{"formula": "CaIn3Sn2", "sg": "Cmmm", "xc": "r2SCAN", "average Bader charge of Ca [e]": 1.32, "average Bader charge of In [e]": -0.21, "average Bader charge of Sn [e]": -0.34}
{"formula": "ScAg2", "sg": "I4/mmm", "xc": "r2SCAN", "intensity reflection coefficient at 450 nm [%]": 40, "intensity reflection coefficient at 550 nm [%]": 60, "intensity reflection coefficient at 633 nm [%]": 49, "intensity reflection coefficient at 650 nm [%]": 49}